DFT results

According to PET-OMat-S+D3(BJ) (machine-learned potential), the point defect Vac_In^× (site 1 of 2) in Ga3In2PSb4 (#8) (supercell size: 30 atoms, reference: pure elements) has an E_f of 1.12 eV.

According to DFT (PBEsol), Pt substituting for Ir in SrLaIr2Ga2 (P-3m1) (1 in 8) has a N(E) within ~0.4 eV of E_F of 0.564 states/eV per atom.

At the DFT (PBEsol) level, AlCaCu2(11-20) surface (#166) (thickness t = 12.6 Å) shows a N(E) within ~0.2 eV of E_F of 0.573 states/eV per atom.

According to hybrid DFT (HSE06), Bi2IrMg6 (#157) has a N(E) within ~0.4 eV of E_F of 0.277 states/eV per atom.

At the hybrid DFT (HSE06) level, CoSi3Sm (#42) shows a N(E) within ~0.4 eV of E_F of 0.346 states/eV per atom and a largest on-site spin moment of 5.267 μ_B.

At the DFT-LDA level, a (010) slab of titanium monosilicide (about 8 Å thick, with hafnium in place of the outermost titanium) shows a vacuum work function of 3.81 eV.

At the DFT (PBEsol) level, the point defect Vac_W^× (site 2 of 2) in C6MoNbW4 (#187) (supercell size: 48 atoms, reference: pure elements) shows an E_f of 6.30 eV.

According to rSCAN, the point defect Va_W^× (site 3 of 3) in Se8VW3 (#25) (24-atom supercell) (remark: doubtful) has a total spin moment m_s of the cell of 3.559 μ_B.

According to DFT (PBEsol), AlGa2B3N6 (P31m) has an atomic volume of 8.4 Å3/atom.

According to optB88-vdW, the point defect W_Ti (site 2 of 2) in CSnTi3 (#12) (1 of 18 replaced) (remark: doubtful: it includes the strain energy of another functional's geometry) has a substitution energy E_sub of 1.68 eV.

At the DFT (r2SCAN) level, CuF6K2Ni (#139) (remark: doubtful) shows a largest on-site spin moment of 1.682 μ_B.

At the v2-sregTM level, the (10-10) surface of Mg2Ga (P-62m) (6.7 Å film) (remark: doubtful) shows a N(E) within ~0.2 eV of E_F of 0.306 states/eV per atom.

According to hybrid DFT (HSE06), the (010) surface of ZrTi2Nb6 (C2/m) (9.2 Å film) (remark: doubtful: it includes the strain energy of another functional's geometry) has a surface energy of 2.00 J/m^2.

At the PBEsol+DMFT level, the point defect Bi_Fe in double perovskite Ba2FeO6W (#225) (1 of 4 replaced) shows a largest local d moment surviving at long times in the paramagnet of 3.871 μ_B and a largest unscreened (instantaneous) d-shell local moment of 3.898 μ_B.

At the DFT (r2SCAN) level, KAg3ZrSe2S2 (Cmm2) shows an orientationally averaged effective hole mass (harmonic average) of 0.918 m₀ and a mixing energy relative to KAg3ZrSe4 and KAg3ZrS4 in the P-43m structure of -8.55 meV per atom.

At the DFT (r2SCAN) level, AuBa2Pd4Sn3 (#115) shows a cell parameter a of 4.731 Å and a unit cell dimension c of 10.78 Å.

According to vdW-DF3-opt1, Ga4IrRh2Sr(10-10) surface (#166) (thickness t = 6.1 Å) has a N(E) within ~0.2 eV of E_F of 0.608 states/eV per atom.

At the HISS level, Bi2MgSr2(110) surface (#36) (thickness t = 14.1 Å) shows a CBM depth below vacuum of 2.35 eV.

According to hybrid DFT (HSE06), Al4FeMn(101) surface (#123) (thickness t = 5.6 Å) (remark: doubtful: it includes the strain energy of another functional's geometry) has a surface energy of 1.22 J/m^2.

At the DFT (PBEsol) level, the point defect Vac_Ir^× (13-fold site) in CrIr2 (#189) (Cr-rich case, periodic cell with 27 atoms) shows an E_f of 2.62 eV.

At the hybrid DFT (HSE06) level, the (001) surface of Cr4SnS8 (F-43m) (10.0 Å film) shows a theoretical band gap of 0.78 eV.

At the DFT (PBEsol) level, the point defect N_O (next to 1 Hf, 2 La and 1 Sr) in HfLa2O6Sr (#146) (1 of 18 replaced) shows a substitution energy E_sub of 5.51 eV.

According to BEEF-vdW, the point defect C_i^× in CSc5Se4 (#87) (30-atom supercell) has a N(E) within ~0.4 eV of E_F of 0.425 states/eV per atom.

At the r²SCAN+SOC level, the point defect Pb_Ga (site 1 of 3) in Al2Ga5Sb7 (#1) (1 of 10 replaced) (remark: doubtful: it includes the strain energy of another functional's geometry) shows a substitution energy E_sub of 1.33 eV.